| Formula | Space group | Case | Theory | Result |
|---|---|---|---|---|
| rhombohedral SnGe2Si2 | R3m | at a pressure of 1 GPa | HSE03 | computed smallest direct gap 0.297 eV |
| orthorhombic YGa3N4 | Cmmm | lattice parameters set to YSc3N4 values | r²SCAN | computed band-gap energy 0.0 eV |